DFT results

[r2SCAN] 4H-SiC, Li incorporated on the Si sublattice, 4H, Si(k) site, q = -3: distance of the lithium atom from its nominal lattice position = 0.01 Å